Computed values

formula, space group, system, theory, remark, result
bare (110) face of molybdenum, -, "reaction GaMe3 → GaMe2* + Me* (GaMe3 = trimethylgallium) at a full inhibitor layer of (dimethylamino)trimethylsilane (bound by SiMe3(NMe2) → SiC5H14N* + ½ H2; 2.0 per nm²), 1.54 nm² periodic slab model", rev-vdW-DF2//r²SCAN+rVV10, "not checked against measurements; the inhibitors move aside, over an unknown barrier", reaction energy (from the separated reactants to the adsorbed products) -1.60 eV
h-BN, P63/mmc, "interstitial H next to interstitial H, at the measured lattice, charge +1, spin 1/2, about Cs symmetry, nucleus: N with 3 B at 1.46 Å, 1.86 Å from the atom with the most spin", HSE06, this charge is never the stable one, isotropic ¹⁴N hyperfine coupling a 17.9 MHz; axial ¹⁴N hyperfine coupling b (A∥ = a + 2b) 8.25 MHz; quadrupole coupling eQVzz/h of ¹⁴N 0.79 MHz; field-gradient asymmetry η 0.04; net spin on the atom (in its Voronoi cell) 0.148 electrons; net s spin on the atom (in its PAW sphere) 0.008 electrons
elementary step Rh(CO)* + * → Rh* + CO* on Rh(211), -, -, rev-vdW-DF2, this method puts whole depositions too far uphill, reaction energy (each species adsorbed separately) -0.03 eV
CH4 adsorbed on Si-terminated NbSi2(10-12), -, -, optB88-vdW//rev-vdW-DF2, the same calculation in rev-vdW-DF2 missed its lab check, adsorption energy (negative if bound) -0.18 eV
amorphous SiO2 surface with an OH density of 4.1 nm⁻², -, "etch step (*O)2Si(OH)2 + H2O(g) + H2O(g) → (*O)Si(OH)3 + *OH + H2O(g) (H2O breaking the Si-O back bond, with a second H2O as the proton's relay), 1.45 nm² cell, Si site starting with 1.60, 1.63, 1.64 and 1.64 Å bonds to O", transition-state theory on r²SCAN+rVV10, "this method missed its lab check on barriers; a higher saddle may lie on the way; one patch of a glass that a learned potential made; one site of one small amorphous model; the surface is metastable, as it has a lower form", "log10 of the rate constant of crossing the barrier in s⁻¹ (from the adsorbed state, 25 °C) -8.0; log10 of the rate constant of crossing the barrier in s⁻¹ (from the adsorbed state, 250 °C) -0.5; log10 of the rate constant of crossing the barrier in s⁻¹ (from the adsorbed state, 600 °C) 3.5"
dangling bond of N3≡Ga• type near the Al0.25Ga0.75N(0001)/Al2O3 interface, -, "0.9 Å into the Al0.25Ga0.75N from interface 1, the Ga face, (0001), of Al0.25Ga0.75N against Al2O3, total charge 0, reaction: Ga-H + HF → Ga-F + H2", r²SCAN + transition-state theory with a kT/h prefactor, one path at one site in one model; an end point may not be fully relaxed; not checked against measurements, log10 of the zero-point-corrected forward rate per second (at 125 °C) 10.4; log10 of the zero-point-corrected forward rate per second (at 400 °C) 11.7
4H-SiC, -, "C self-interstitial adjacent to the C self-interstitial (C_{i}–C_{i}), 4H polytype, charge +1, spin 1/2, about Cs symmetry, nucleus: Si with 5 C at 1.78 to 2.06 Å and 2 Si at 2.64 Å, 1.78 Å from the atom with the most spin", PBEsol on HSE06 geometries, the isotropic part lacks core polarization, isotropic ²⁹Si hyperfine coupling a -74.9 MHz; axial ²⁹Si hyperfine coupling b (A∥ = a + 2b) -13.0 MHz
polar orthorhombic HfO2 (space group Pca2_1) with 3.12% of the cations replaced by Lu and 3.12% by Ta, -, "zero stress, single Hf30LuTaO64 SQS, lowest-energy unconstrained switching path found, 32 f.u. reversed", HSE06 on r²SCAN+rVV10 geometries, -, calculated band gap (at the transition state) 5.42 eV
the third transition state in the aqueous cleavage of the Si-Si bond of Si(SiH3)2(OH)-SiH3 (a cluster model of silicon) by HF2⁻, -, "1 further explicit water, etchant at 1 mol/L, associative path; at this point: H transfer", B3LYP-D4/C-PCM, -, Si-Si distance (bond to the leaving group) 4.023 Å; magnitude of the imaginary frequency 294 cm-1
As in place of one Al atom 4.7 Å below the Al(111) surface, -, -, rev-vdW-DF2, this method missed its lab check on pure metals, "substitution energy (As taken from gaseous AsH3 minus 3/2 H2, Al returned to solid Al) -0.40 eV"
"o-HfO2 (Pca2₁, polar)", -, "film orientation (001), biaxial strain -1%, domain state: single, tensor axes: 1 = long axis, 3 = P direction from the fluorite reference", r²SCAN, not checked against measurements, piezoelectric constant e33 -0.96 C/m²; piezoelectric constant e31 -1.36 C/m²; piezoelectric constant e32 -1.41 C/m²; piezoelectric constant e15 -0.16 C/m²; piezoelectric constant e24 0.71 C/m²
the Σ51 (551)[1-10] symmetric tilt grain boundary in CsCl-type NiAl, -, -, PBEsol + Landauer transport, the same calculation in r2SCAN missed its lab check on pure metals' clean boundaries; may depend on the cell's size, specific resistance 0.451 fΩ m²; mean electron reflection probability 32.0 %; Landauer conductance per area 0.7094 ×10¹⁵ S/m²